compound; space group; method; remark; density of states within about 0.4 eV of the Fermi level [states/eV per atom]
Ta3Nb3Sn2; Pmm2; DFT (PBEsol); doubtful; 0.960